Simulation summary

monoclinic Ta2Ru2IrCo3 [#12], -1.5% (001) biaxial strain | PET-MAD-S 1.6 (machine-learned potential) | E_strain 10.99 meV atom⁻¹ | avg. in-plane stress (+ = tension) -9.039 GPa
rhombohedral Pb2HfSnO6 [#160] | MACE-MPA-0 (machine-learned potential) (remark: without LO-TO splitting) | ω_max(Γ) 731 cm^-1
rhombohedral SnCdS2 [#166] | PBEsol | theoretical band gap Eg 0.15 eV
Ga2Te2ClI, sheet, under an in-plane biaxial strain of +0.75% | PW91 (remark: doubtful) | E_vac − E_VBM 5.81 eV
InGaAl2O6 [R3] | GW (G₀W₀@PBE) | theoretical smallest valence-to-conduction band gap at the same k-point 4.985 eV
rhombohedral KLiNb2O6 [#146], in the unit cell of LiAgNb2O6 | HSE06@PBE | theoretical band gap Eg 5.65 eV
B20 CoSi [P213], -4.5% biaxial strain in the (001) plane, other dimensions held | PBEsol | E_strain 88.51 meV atom⁻¹ | avg. in-plane stress (+ = tension) -33.47 GPa
orthorhombic Ga2CrO5 [#63] | PBE+U | unit-cell edge length a 3.663 Å | b lattice parameter 9.963 Å | c 9.880 Å
tetragonal HfSnSi2O8 [#119] | PW91 (remark: doubtful: it includes the strain energy of another functional's geometry) | ΔHf -2.61 eV/atom
cubic Pb2CoWS6 [#225], at 8 GPa | LDA (remark: doubtful) | density of states within about 0.2 eV of the Fermi energy 0.612 states/eV per atom | degree of spin polarisation around EF 7.94 %
AlCu [P63/mmc] | PBEsol | lowest q = 0 optical phonon frequency ν_opt (minus sign if imaginary) 158.4 cm^-1
cubic CuZr [#221], -1.5% (111) biaxial strain | LDA | density of states within about 0.2 eV of the Fermi energy 1.291 states/eV per atom | mean Fermi velocity ⟨vF⟩ 3.196 10⁵ m/s | E_strain 5.008 meV atom⁻¹